Relaxed structures from a DFT study of a Si dangling bond (backed by two O and one Si) near the interface of SiO2 on Si(111)

They can include metastable forms and reference structures, such as a clean host or a free molecule. Learned potentials proposed many of the starting structures, and made any amorphous part.

A reaction's end (ClH5O85Si182), relaxed in r2SCAN:
273
Lattice="11.5491 0 0 0 13.3358 0 -0.2515 0.7446 30.4363" pbc="T T T"
Si 9.545 3.63 0.546
Si 7.619 0.2 0.642
Si 11.44 0.287 0.695
Si 1.956 3.451 0.728
Si 0.037 6.907 0.732
Si 3.761 6.938 0.748
Si 1.855 10.276 0.715
Si 5.61 10.34 0.687
Si 9.589 10.262 0.665
Si 3.781 0.389 0.771
Si 5.674 3.601 0.804
Si 7.62 6.858 0.838
Si 7.592 9.17 1.343
Si 7.649 2.465 1.377
Si 11.458 2.513 1.434
Si 1.851 12.521 1.43
Si 1.9 5.717 1.48
Si 9.613 5.81 1.473
Si 11.493 9.141 1.486
Si 3.756 9.159 1.52
Si 5.676 12.529 1.499
Si 9.545 12.471 1.475
Si 5.665 5.816 1.576
Si 3.82 2.501 1.74
Si 7.618 9.157 3.747
Si 7.647 2.47 3.772
Si 11.472 2.494 3.812
Si 1.874 5.77 3.844
Si 9.588 5.802 3.83
Si 11.479 9.141 3.837
Si 1.849 12.496 3.806
Si 9.549 12.477 3.829
Si 5.688 5.818 3.907
Si 3.776 9.153 3.864
Si 5.692 12.499 3.854
Si 3.793 2.486 4.031
Si 9.554 1.368 4.604
Si 7.643 4.694 4.593
Si 11.489 4.694 4.644
Si 1.851 8.012 4.607
Si 9.535 8.039 4.59
Si 5.713 8.055 4.628
Si 3.762 11.383 4.631
Si 7.62 11.361 4.6
Si 11.478 11.371 4.608
Si 1.825 1.362 4.652
Si 5.744 1.367 4.667
Si 3.779 4.716 4.723
Si 1.834 1.355 7.011
Si 5.729 1.358 7.012
Si 9.553 1.364 6.967
Si 3.782 4.706 7.05
Si 7.642 4.7 6.956
Si 11.486 4.696 6.992
Si 1.855 8.019 6.963
Si 5.714 8.046 6.986
Si 9.546 8.034 6.964
Si 3.77 11.373 6.991
Si 7.63 11.356 6.964
Si 11.474 11.366 6.967
Si 1.839 10.241 7.749
Si 7.642 0.235 7.77
Si 11.455 0.241 7.785
Si 3.779 0.259 7.784
Si 1.848 3.582 7.79
Si 5.727 3.589 7.766
Si 9.552 3.587 7.753
Si 3.783 6.935 7.778
Si 7.627 6.919 7.771
Si 11.476 6.924 7.758
Si 5.702 10.265 7.772
Si 9.553 10.253 7.765
Si 1.852 3.583 10.138
Si 5.734 3.586 10.112
Si 9.553 3.59 10.103
Si -0.059 6.921 10.119
Si 3.784 6.921 10.126
Si 7.627 6.92 10.139
Si 1.833 10.229 10.103
Si 5.705 10.259 10.131
Si 9.557 10.255 10.134
Si 7.633 13.569 10.122
Si 11.452 13.572 10.145
Si 3.78 0.255 10.151
Si -0.09 2.472 10.894
Si 3.8 2.504 10.893
Si 7.648 2.454 10.893
Si 1.864 5.805 10.921
Si 5.695 5.796 10.919
Si 9.566 5.814 10.892
Si -0.086 9.127 10.945
Si 3.767 9.144 10.886
Si 7.633 9.151 10.919
Si 1.838 12.445 10.879
Si 5.708 12.474 10.936
Si 9.527 12.467 10.964
Si 7.664 2.448 13.242
Si -0.084 2.472 13.238
Si 3.814 2.527 13.24
Si 9.585 5.813 13.242
Si 3.764 9.139 13.227
Si 1.829 12.423 13.223
Si 1.88 5.8 13.287
Si 5.689 5.782 13.281
Si -0.098 9.112 13.322
Si 7.637 9.153 13.282
Si 5.707 12.474 13.303
Si 9.501 12.473 13.339
Si 1.882 1.348 13.835
Si 7.664 4.681 13.947
Si 5.714 1.391 14.024
Si -0.051 4.687 14.044
Si 5.695 8.03 13.963
Si 3.766 11.345 14.026
Si 9.571 1.372 14.132
Si 1.867 8.02 14.067
Si 9.508 7.997 14.132
Si 11.426 11.35 14.06
Si 3.771 4.71 14.198
Si 7.588 11.339 14.194
Si 1.915 1.318 16.114
Si 7.692 4.644 16.262
Si 5.684 8.028 16.281
Si 5.707 1.402 16.366
Si -0.013 4.69 16.398
Si 1.884 8.027 16.427
Si 3.736 11.335 16.372
Si 11.362 11.334 16.413
Si 9.601 1.392 16.53
Si 9.463 7.931 16.527
Si 3.771 4.713 16.65
Si 7.542 11.316 16.618
Si 3.789 13.575 17.031
Si 1.762 10.271 17.097
Si 0.058 13.582 17.065
Si 1.821 3.41 17.158
Si 5.802 3.626 17.176
Si 7.439 6.774 17.174
Si -0.05 6.919 17.163
Si 7.595 13.629 17.172
Si 9.614 3.669 17.256
Si 3.849 7.03 17.332
Si 5.546 10.146 17.288
Si 9.481 10.144 17.317
H 3.736 13.617 18.511
O 1.561 2.862 18.705
O 6.916 6.452 18.732
O 1.647 10.337 18.729
O 0.535 13.689 18.65
O 7.384 0.509 18.796
O 6.152 3.857 18.785
O 9.73 3.925 18.894
O 4.166 7.439 18.924
O 5.225 9.863 18.905
O 9.549 9.925 18.966
Si 1.184 1.537 19.549
Si 0.098 6.904 19.486
Si 6.559 5.158 19.675
Si 4.524 8.732 19.868
Cl 1.596 5.583 19.997
O 10.224 6.314 20.05
O 0.528 8.352 20.103
O 7.936 11.634 20.069
Si 8.004 13.242 20.144
Si 9.522 4.84 20.226
Si 1.594 9.594 20.153
O 2.5 0.982 20.303
O 9.532 13.717 20.304
Si 8.89 10.366 20.378
O 7.929 4.899 20.497
O 3.11 9.178 20.52
O 0.087 1.876 20.681
O 5.298 5.356 20.687
O 7.985 9.223 21.07
O 5.513 8.509 21.154
O 1.106 10.691 21.224
Si 10.59 0.882 21.412
O 10.035 10.744 21.435
O 7.202 13.773 21.406
O 4.76 1.377 21.516
O 10.182 4.203 21.535
Si 3.161 1.432 21.697
Si -0.136 11.31 22.033
O 11.364 12.924 21.991
O 2.697 2.943 22.074
Si 6.702 9.173 22.06
Si 5.16 5.526 22.293
Si 6.031 0.894 22.375
O 9.891 1.788 22.566
O 6.316 10.655 22.597
O 6.615 6.102 22.68
O 1.411 7.199 22.692
O 3.922 6.481 22.753
Si 10.396 3.316 22.855
O 2.676 13.778 22.891
O 5.056 4.139 23.127
O 0.384 3.219 23.248
H 0.753 7.713 23.168
O 6.603 2.064 23.313
O 5.591 13.02 23.324
Si 1.952 3.386 23.452
O 7.076 8.42 23.465
Si 2.524 6.441 23.595
O 0.009 10.826 23.556
O 2.247 4.886 23.876
Si 6.056 11.594 23.884
Si 7.01 6.9 24.013
Si 5.984 3.288 24.14
O 9.69 4.014 24.115
Si 2.314 0.765 24.447
O 2.419 2.369 24.629
O 8.419 6.34 24.616
O 0.794 13.669 24.738
O 7.216 4.079 24.791
O 4.84 11.081 24.808
O 7.359 11.762 24.847
H 9.905 13.094 24.843
O 2.32 10.938 24.928
Si 0.749 10.595 24.962
Si 8.641 4.775 25.05
O 5.787 6.621 25.064
O 2.438 7.099 25.088
O 0.658 9.022 25.281
O 5.064 2.802 25.374
O 3.346 13.298 25.4
Si 3.568 11.701 25.59
Si 11.132 13.078 25.636
O 0.036 11.56 26.045
Si 1.519 7.936 26.119
Si 7.558 11.996 26.44
O 9.092 4.67 26.602
Si 5.742 6.258 26.648
O 7.534 13.566 26.818
Si 5.095 3.231 26.933
O 8.96 11.318 26.891
O 5.796 4.691 27.029
O 0.372 7.146 26.97
O 10.917 13.963 26.961
O 7.068 7.001 27.154
O 2.506 8.616 27.21
O 3.774 11.443 27.178
O 4.391 6.8 27.312
O 6.383 11.28 27.26
O 3.625 3.301 27.574
O 5.909 2.116 27.76
O 8.472 2.439 27.808
O 10.93 3.161 27.791
O 10.648 9.386 27.779
O 1.552 1.762 27.906
Si 9.419 3.73 27.881
Si 7.311 1.353 27.959
Si -0.048 1.663 28.039
Si 3.794 8.098 28.043
O 4.934 9.235 28.039
Si 5.039 10.845 28.001
O 9.493 7.059 28.098
Si 10.928 7.802 28.077
Si 9.322 10.281 28.076
O 8.082 9.241 28.221
Si 7.989 7.628 28.286
Si 2.68 2.621 28.682
O 9.229 4.458 29.321
O 7.347 14.045 29.439
O 11.075 1.094 29.489
O 0.034 7.637 29.537
O 3.391 7.706 29.543
O 9.477 11.104 29.455
O 5.082 11.371 29.518
O 3.506 1.564 29.604
O 1.979 3.802 29.568
O 7.285 7.232 29.669
H 1.62 10.972 29.658
H 5.254 4.37 29.76

A reaction's end (ClH6O85Si182, net moment 1 μB), relaxed in HSE06:
274
Lattice="11.5491 0 0 0 13.3358 0 -0.2515 0.7446 30.4363" pbc="T T T"
Si 9.552 3.62 0.552
Si 7.612 0.21 0.656
Si 11.445 0.283 0.705
Si 1.965 3.453 0.741
Si 0.033 6.903 0.743
Si 3.757 6.936 0.749
Si 1.853 10.28 0.738
Si 5.604 10.334 0.7
Si 9.588 10.258 0.685
Si 3.784 0.394 0.789
Si 5.68 3.603 0.831
Si 7.623 6.858 0.867
Si 7.654 2.469 1.401
Si 11.465 2.51 1.442
Si 7.59 9.172 1.364
Si 1.853 12.524 1.447
Si 1.899 5.718 1.489
Si 9.616 5.802 1.488
Si 11.494 9.139 1.502
Si 3.751 9.155 1.533
Si 5.675 12.525 1.508
Si 9.542 12.474 1.478
Si 5.663 5.82 1.589
Si 3.825 2.503 1.758
Si 7.649 2.475 3.788
Si 11.473 2.496 3.818
Si 9.588 5.801 3.842
Si 11.477 9.142 3.849
Si 7.616 9.161 3.761
Si 1.848 12.501 3.817
Si 9.547 12.482 3.831
Si 1.873 5.774 3.851
Si 5.684 5.823 3.918
Si 3.774 9.154 3.874
Si 5.691 12.5 3.86
Si 3.792 2.489 4.046
Si 9.556 1.37 4.61
Si 7.641 4.699 4.601
Si 1.849 8.014 4.615
Si 9.533 8.04 4.597
Si 5.711 8.059 4.637
Si 3.76 11.386 4.635
Si 7.619 11.366 4.605
Si 11.476 11.375 4.61
Si 1.824 1.366 4.662
Si 5.744 1.369 4.673
Si 3.777 4.721 4.731
Si 11.49 4.695 4.651
Si 1.831 1.361 7.016
Si 5.727 1.363 7.015
Si 9.552 1.369 6.97
Si 7.638 4.707 6.959
Si 11.485 4.701 6.997
Si 1.853 8.025 6.967
Si 9.543 8.039 6.967
Si 5.711 8.054 6.99
Si 3.767 11.38 6.991
Si 7.628 11.363 6.966
Si 11.471 11.373 6.967
Si 3.779 4.713 7.055
Si 1.836 10.248 7.746
Si 7.641 0.241 7.769
Si 11.454 0.247 7.786
Si 3.777 0.265 7.784
Si 1.846 3.588 7.793
Si 5.724 3.595 7.766
Si 9.55 3.592 7.752
Si 3.781 6.943 7.779
Si 7.623 6.926 7.771
Si 11.474 6.931 7.757
Si 5.697 10.274 7.769
Si 9.551 10.26 7.763
Si 3.776 0.264 10.148
Si 1.849 3.592 10.137
Si 5.731 3.595 10.109
Si 9.549 3.598 10.098
Si -0.063 6.93 10.114
Si 3.781 6.931 10.122
Si 7.622 6.931 10.134
Si 1.83 10.239 10.098
Si 5.699 10.272 10.122
Si 9.554 10.264 10.128
Si 7.63 13.577 10.118
Si 11.449 13.581 10.142
Si 3.798 2.512 10.889
Si 7.645 2.462 10.885
Si 11.455 2.482 10.887
Si 1.861 5.816 10.913
Si 5.691 5.805 10.913
Si 9.561 5.823 10.882
Si -0.089 9.137 10.936
Si 3.764 9.154 10.878
Si 7.625 9.165 10.903
Si 1.835 12.455 10.874
Si 5.704 12.485 10.93
Si 9.524 12.476 10.956
Si -0.089 2.486 13.228
Si 3.813 2.539 13.234
Si 7.659 2.457 13.232
Si 9.578 5.827 13.226
Si 3.759 9.149 13.217
Si 1.825 12.435 13.215
Si 1.879 5.814 13.273
Si 5.684 5.794 13.271
Si -0.102 9.122 13.309
Si 7.629 9.169 13.258
Si 5.703 12.488 13.294
Si 9.498 12.485 13.327
Si 1.878 1.362 13.822
Si 7.659 4.69 13.93
Si 5.694 8.043 13.949
Si 5.712 1.403 14.022
Si -0.056 4.705 14.021
Si 3.763 11.356 14.011
Si 11.421 11.36 14.046
Si 9.567 1.384 14.118
Si 1.862 8.031 14.056
Si 9.498 8.014 14.101
Si 3.766 4.722 14.187
Si 7.584 11.352 14.175
Si 1.911 1.314 16.101
Si 7.682 4.655 16.242
Si 5.69 8.041 16.267
Si 5.707 1.421 16.366
Si -0.025 4.72 16.369
Si 1.877 8.039 16.412
Si 3.731 11.344 16.353
Si 11.354 11.34 16.397
Si 9.596 1.411 16.513
Si 9.462 7.947 16.48
Si 3.756 4.731 16.633
Si 7.539 11.334 16.593
Si 0.047 13.589 17.04
Si 3.792 13.581 17.014
Si 1.797 3.417 17.111
Si 7.457 6.788 17.145
Si -0.061 6.946 17.147
Si 1.756 10.281 17.079
Si 5.788 3.652 17.167
Si 9.613 3.692 17.23
Si 7.597 13.644 17.168
Si 3.85 7.056 17.312
Si 9.47 10.15 17.293
Si 5.55 10.166 17.266
H 3.728 13.617 18.492
O 0.529 13.7 18.627
O 1.489 2.894 18.692
O 6.987 6.461 18.713
O 1.639 10.341 18.708
O 7.406 0.515 18.794
O 6.123 3.903 18.772
O 9.756 3.965 18.86
O 4.197 7.492 18.889
O 5.242 9.905 18.887
O 9.526 9.922 18.938
Si 1.179 1.527 19.533
Si 0.076 6.898 19.498
H 1.906 4.209 19.727
Si 6.596 5.183 19.657
Si 4.544 8.775 19.848
Cl 2.627 5.24 20.046
O 10.141 6.372 20.032
O 0.549 8.358 20.107
Si 1.601 9.608 20.135
O 7.984 11.66 20.069
Si 9.528 4.864 20.199
Si 8.012 13.264 20.152
O 2.523 1.021 20.268
O 9.517 13.792 20.343
Si 8.905 10.368 20.362
O 7.942 4.853 20.482
O 3.123 9.205 20.492
O 0.121 1.862 20.695
O 5.392 5.45 20.701
O 5.522 8.55 21.14
O 7.99 9.247 21.07
O 1.129 10.715 21.205
Si 10.603 0.902 21.439
O 10.068 10.715 21.404
O 7.182 13.756 21.41
O 4.753 1.338 21.54
O 10.231 4.22 21.486
Si 3.158 1.398 21.7
Si -0.123 11.301 22.019
O 11.337 12.914 21.99
O 2.706 2.893 22.124
Si 6.711 9.189 22.06
Si 5.23 5.546 22.304
Si 6.029 0.871 22.399
O 9.977 1.839 22.607
O 1.424 6.913 22.622
O 6.322 10.66 22.612
O 6.677 6.109 22.721
Si 10.443 3.387 22.841
O 3.985 6.477 22.797
O 2.643 13.725 22.862
H 0.685 7.37 23.024
O 5.133 4.127 23.071
O 6.609 2.034 23.338
O 0.427 3.387 23.255
O 5.594 13.006 23.355
Si 1.995 3.366 23.503
O 7.091 8.436 23.465
O 0.021 10.808 23.537
Si 2.578 6.355 23.614
Si 6.051 11.577 23.908
O 2.448 4.804 24
Si 7.035 6.929 24.045
Si 6.012 3.289 24.131
O 9.701 4.09 24.073
Si 2.278 0.694 24.42
O 2.37 2.287 24.647
O 8.428 6.366 24.674
O 0.759 13.6 24.699
O 7.244 4.07 24.793
O 4.829 11.048 24.812
O 2.307 10.877 24.948
O 7.345 11.742 24.878
H 9.868 13.093 24.89
Si 0.731 10.562 24.954
Si 8.657 4.789 25.057
O 5.806 6.655 25.084
O 2.392 7.1 25.051
O 0.612 8.997 25.285
O 5.051 2.848 25.351
O 3.312 13.241 25.374
Si 3.552 11.656 25.592
Si 11.118 13.046 25.644
O 0.01 11.524 26.031
Si 1.486 7.917 26.107
Si 7.545 11.976 26.469
O 9.122 4.642 26.599
Si 5.737 6.268 26.659
Si 5.092 3.245 26.917
O 8.946 11.301 26.92
O 7.526 13.542 26.85
O 5.793 4.701 27.023
O 0.351 7.128 26.975
O 10.972 13.934 26.972
O 7.05 7.002 27.196
O 2.48 8.582 27.199
O 3.765 11.434 27.183
O 4.373 6.792 27.308
O 6.368 11.261 27.28
O 3.635 3.304 27.584
O 5.917 2.123 27.719
O 8.479 2.422 27.8
O 10.938 3.131 27.794
O 10.637 9.37 27.798
O 1.573 1.765 27.935
Si 9.433 3.705 27.883
Si 7.305 1.356 27.962
Si 3.768 8.083 28.039
O 4.899 9.225 28.033
Si 5.021 10.83 28.012
Si -0.023 1.644 28.052
O 9.482 7.048 28.109
Si 10.917 7.787 28.087
Si 9.317 10.266 28.1
O 8.079 9.23 28.249
Si 7.985 7.622 28.314
Si 2.697 2.631 28.7
O 9.242 4.423 29.328
O 7.321 0.75 29.455
O 11.096 1.08 29.501
O 0.017 7.624 29.548
O 3.383 7.701 29.546
O 9.477 11.085 29.477
O 5.069 11.343 29.531
O 3.519 1.579 29.628
O 2 3.813 29.584
O 7.3 7.231 29.703
H 1.616 10.982 29.683
H 5.268 4.366 29.788

A reaction's end (ClH6O85Si182, net moment 1 μB), relaxed in HSE06:
274
Lattice="11.5491 0 0 0 13.3358 0 -0.2515 0.7446 30.4363" pbc="T T T"
Si 9.564 3.627 0.545
Si 7.626 0.211 0.665
Si 11.452 0.288 0.71
Si 1.971 3.455 0.741
Si 0.042 6.909 0.741
Si 1.861 10.282 0.734
Si 5.611 10.34 0.692
Si 9.595 10.259 0.677
Si 3.788 0.395 0.79
Si 5.689 3.604 0.828
Si 3.77 6.942 0.76
Si 7.632 6.863 0.855
Si 7.666 2.472 1.395
Si 11.472 2.514 1.445
Si 7.595 9.175 1.356
Si 1.86 12.524 1.449
Si 1.908 5.721 1.486
Si 9.624 5.806 1.481
Si 11.502 9.143 1.498
Si 3.761 9.161 1.533
Si 5.683 12.528 1.507
Si 9.554 12.472 1.482
Si 5.676 5.82 1.587
Si 3.833 2.505 1.756
Si 7.659 2.473 3.782
Si 11.48 2.495 3.818
Si 1.881 5.772 3.848
Si 9.596 5.8 3.835
Si 11.486 9.143 3.843
Si 7.622 9.16 3.753
Si 1.855 12.497 3.818
Si 9.557 12.477 3.834
Si 5.695 5.819 3.916
Si 3.783 9.152 3.871
Si 5.699 12.497 3.859
Si 3.8 2.487 4.043
Si 9.564 1.367 4.609
Si 7.652 4.695 4.598
Si 11.497 4.694 4.646
Si 1.857 8.013 4.61
Si 9.541 8.041 4.584
Si 5.72 8.057 4.631
Si 3.769 11.38 4.633
Si 7.627 11.362 4.605
Si 11.484 11.371 4.615
Si 1.831 1.363 4.658
Si 5.754 1.367 4.667
Si 3.786 4.718 4.727
Si 1.838 1.353 7.011
Si 5.736 1.356 7.009
Si 9.56 1.363 6.969
Si -0.059 4.696 6.991
Si 7.649 4.699 6.955
Si 1.859 8.02 6.961
Si 5.72 8.048 6.984
Si 9.551 8.039 6.951
Si 3.776 11.364 6.987
Si 7.636 11.356 6.966
Si 11.479 11.365 6.972
Si 3.787 4.707 7.052
Si 11.476 6.927 7.742
Si 3.785 0.249 7.765
Si 7.649 0.234 7.767
Si 11.461 0.24 7.786
Si 1.852 3.581 7.785
Si 5.734 3.588 7.76
Si 9.559 3.585 7.751
Si 3.788 6.938 7.771
Si 7.637 6.922 7.754
Si 1.844 10.24 7.75
Si 5.708 10.264 7.772
Si 9.557 10.252 7.768
Si 1.853 3.579 10.129
Si 5.74 3.583 10.103
Si 9.558 3.588 10.098
Si -0.065 6.925 10.095
Si 3.788 6.924 10.115
Si 7.642 6.927 10.113
Si 1.836 10.227 10.104
Si 5.711 10.257 10.129
Si 9.559 10.253 10.136
Si 3.783 13.569 10.122
Si 7.638 13.567 10.114
Si 11.456 13.571 10.142
Si 3.804 2.478 10.844
Si -0.087 2.47 10.89
Si 7.654 2.451 10.884
Si 1.858 5.81 10.883
Si 5.711 5.805 10.878
Si 9.569 5.814 10.879
Si -0.083 9.122 10.94
Si 3.773 9.143 10.882
Si 7.634 9.146 10.919
Si 1.841 12.444 10.876
Si 5.714 12.473 10.927
Si 9.53 12.467 10.959
Si 7.669 2.444 13.23
Si -0.083 2.471 13.233
Si 3.818 2.471 13.18
Si 1.859 5.813 13.242
Si 5.723 5.8 13.232
Si 9.586 5.816 13.227
Si 3.769 9.137 13.222
Si 1.83 12.423 13.22
Si -0.095 9.104 13.316
Si 7.632 9.143 13.282
Si 5.713 12.475 13.291
Si 9.504 12.475 13.33
Si 1.877 1.345 13.844
Si 3.786 4.684 13.935
Si 7.669 4.676 13.928
Si 5.723 1.389 14.021
Si -0.054 4.69 14.026
Si 5.689 8.027 13.986
Si 3.773 11.347 14.009
Si 11.425 11.344 14.044
Si 9.573 1.374 14.13
Si 1.876 8.018 14.061
Si 9.509 7.994 14.126
Si 7.591 11.334 14.175
Si 1.921 1.331 16.129
Si 7.67 4.65 16.239
Si 5.662 8.007 16.315
Si 3.742 11.342 16.348
Si 5.71 1.414 16.364
Si -0.025 4.719 16.373
Si 1.896 8.018 16.417
Si 11.358 11.329 16.393
Si 9.603 1.408 16.528
Si 9.458 7.933 16.518
Si 7.538 11.317 16.588
Si 3.797 13.576 17.023
Si 1.77 10.273 17.058
Si 0.054 13.577 17.058
Si 1.756 3.412 17.194
Si 9.604 3.701 17.242
Si 7.441 6.767 17.175
Si -0.047 6.941 17.161
Si 7.598 13.627 17.151
Si 5.847 3.613 17.253
Si 9.472 10.146 17.301
Si 5.545 10.157 17.285
Si 3.834 7.044 17.428
Si 3.75 4.662 17.465
H 3.747 13.601 18.502
O 1.337 2.845 18.697
O 6.948 6.423 18.734
O 1.673 10.356 18.686
O 0.49 13.643 18.656
O 7.382 0.477 18.773
O 6.403 3.793 18.822
O 9.725 4.008 18.868
H 3.794 4.462 18.946
O 5.243 9.942 18.914
O 9.523 9.926 18.95
O 4.135 7.567 18.981
Si 0.119 6.96 19.49
Si 1.11 1.505 19.553
Si 6.654 5.135 19.706
Si 4.519 8.851 19.904
Cl 1.578 5.625 20.016
O 10.254 6.372 20.064
O 0.572 8.405 20.094
Si 1.6 9.677 20.135
O 7.927 11.622 20.074
Si 7.969 13.227 20.139
Si 9.58 4.888 20.23
O 2.484 1.025 20.256
O 9.482 13.723 20.338
Si 8.874 10.35 20.37
O 8.006 4.967 20.572
O 3.119 9.334 20.557
O 0.065 1.799 20.737
O 5.37 5.316 20.693
O 7.973 9.21 21.066
O 5.492 8.588 21.186
O 1.062 10.799 21.15
O 10.016 10.699 21.434
O 7.136 13.756 21.377
Si 10.52 0.871 21.465
O 4.72 1.372 21.523
O 10.283 4.209 21.495
Si 3.123 1.439 21.672
Si -0.177 11.301 22.036
O 2.671 2.947 22.067
Si 6.71 9.197 22.081
O 11.232 12.905 22.095
Si 5.177 5.512 22.293
Si 5.995 0.887 22.372
O 9.837 1.835 22.578
O 6.368 10.682 22.622
O 6.606 6.123 22.703
O 3.918 6.443 22.743
O 1.419 7.19 22.711
Si 10.407 3.343 22.84
O 2.621 13.776 22.852
O 5.075 4.133 23.133
H 0.771 7.705 23.194
O 6.587 2.049 23.305
O 0.374 3.182 23.285
O 5.572 13.019 23.333
Si 1.942 3.369 23.457
O 7.076 8.434 23.48
O 0.042 10.746 23.523
Si 2.528 6.417 23.6
O 2.234 4.868 23.881
Si 6.064 11.609 23.902
Si 7 6.918 24.034
Si 5.998 3.278 24.143
O 9.701 4.097 24.064
Si 2.306 0.746 24.42
O 2.434 2.345 24.614
O 8.4 6.355 24.647
O 0.797 13.653 24.745
O 7.241 4.06 24.783
O 4.848 11.066 24.808
Si 0.758 10.557 24.944
O 2.326 10.909 24.932
O 7.354 11.794 24.874
H 9.903 13.113 24.876
Si 8.649 4.788 25.044
O 5.782 6.645 25.086
O 2.441 7.066 25.098
O 0.67 8.989 25.281
O 5.08 2.803 25.381
O 3.347 13.273 25.354
Si 3.571 11.686 25.578
Si 11.143 13.059 25.645
O 0.026 11.527 26.005
Si 1.523 7.907 26.125
Si 7.556 12.002 26.467
O 9.12 4.65 26.587
Si 5.742 6.262 26.663
Si 5.102 3.234 26.937
O 8.955 11.317 26.911
O 7.537 13.565 26.857
O 5.797 4.694 27.024
O 0.371 7.135 26.983
O 10.968 13.914 26.994
O 7.067 6.991 27.181
O 2.503 8.589 27.216
O 3.777 11.456 27.17
O 4.396 6.794 27.34
O 6.38 11.283 27.277
O 3.638 3.303 27.589
O 5.917 2.125 27.767
O 8.475 2.443 27.811
O 10.939 3.129 27.775
O 10.645 9.379 27.783
O 1.572 1.766 27.93
Si 9.439 3.717 27.874
Si 7.315 1.365 27.979
O 4.918 9.243 28.027
Si 5.03 10.849 28.003
Si -0.024 1.645 28.052
O 9.495 7.056 28.103
Si 10.928 7.798 28.083
Si 3.794 8.095 28.053
Si 9.323 10.273 28.085
O 8.085 9.234 28.221
Si 7.995 7.625 28.298
Si 2.695 2.629 28.7
O 9.265 4.439 29.321
O 7.349 0.742 29.465
O 11.1 1.098 29.508
O 0.023 7.642 29.547
O 9.479 11.081 29.47
O 5.071 11.358 29.525
O 3.514 1.574 29.628
O 1.998 3.811 29.585
O 3.405 7.721 29.559
O 7.308 7.243 29.689
H 1.627 10.985 29.68
H 5.274 4.369 29.785
